Computed values

Q: What does transition-state theory on rev-vdW-DF2 on r2SCAN+rVV10 geometries give for one Ne atom on free-standing monolayer 1H-MoS2 with O in place of one S of the upper face (remark: not checked against measurements; bonds of the sheet break open; new bonds form within the sheet; assumes that the spin changes freely; rough, by a factor of ten or more; no tunnelling)?
A: The base-10 logarithm of the membrane-crossing rate per opening in s⁻¹ from the gas phase at 1 bar and 25 °C is -136.7 and the base-10 logarithm of the membrane-crossing rate per opening in s⁻¹ from the gas phase at 1 bar and 400 °C is -57.0.

Q: What does rev-vdW-DF2 give for the Mo(CH2CHCH2)2* + O* → Mo(CH2CHCH2)(CH2CHCH)* + OH* step on the (110) surface of Mo (remark: this method puts whole depositions too far uphill)?
A: The reaction energy with each species adsorbed separately is 1.09 eV.

Task: estimate the r2SCAN+rVV10 result for zinc blende AlN with Mg on 4.17% of the cation sites and Zr on 4.17% of the cation sites (stress-free, one quasi-random Al44Mg2Zr2N48 cell).
Answer: mean atomic charge of Al from Bader analysis 2.49 e, mean atomic charge of Zr from Bader analysis 2.27 e, mean atomic charge of Mg from Bader analysis 1.69 e and mean atomic charge of N from Bader analysis -2.45 e

Q: What does r2SCAN give for an In atom (bonded to 5 O at 2.08 to 2.38 Å) in amorphous InGaZnO4 (cooled at 270 K/ps) (defect-free, quenched sample 7) (remark: such values missed their lab check, which had only other elements; a learned potential made the glass)?
A: The ¹¹⁵In nuclear quadrupole coupling constant (C_Q) is 222 MHz and the electric-field-gradient (EFG) asymmetry η is 0.89.